Calculated properties

crystal & case & method & final length of the B-N bond formed in the reaction [Å] & final length of the C-Al bond formed in the reaction [Å] \\
\hline
clean AlN(10-10) & reaction B(C2H5)3(g) → B(C2H5)2* + C2H5* (dissociative adsorption; B(C2H5)2 goes to the N atom and C2H5 to the Al atom) at two top atoms that face each other across a trough (bare Al and bare N), 1.23 nm² cell & r2SCAN+rVV10 & 1.47 & 2.05 \\